ordered Al2S2Te0.5Se0.5 (Cm, monoclinic), -4.5% biaxial strain in the (100) plane
functional: r²SCAN+D3(BJ)
perpendicular strain ε_⊥ along the (100) normal: 5.100 %

ordered Cd0.25Zn0.75WO4 (P2, monoclinic), +2% biaxial strain in the (100) plane
functional: DFT (r2SCAN)
perpendicular strain ε_⊥ along the (100) normal: -1.562 %

TeSe2 (C2/m), -3% biaxial strain in the (100) plane
functional: rev-vdW-DF2
remark: doubtful: the result may have an error that comes from the set-up or the analysis
perpendicular strain ε_⊥ along the (100) normal: 2.124 %

GaAlTe3 (Cc, monoclinic), +2% biaxial strain in the (100) plane
functional: hybrid DFT (HSE06)
remark: doubtful
perpendicular strain ε_⊥ along the (100) normal: -0.678 %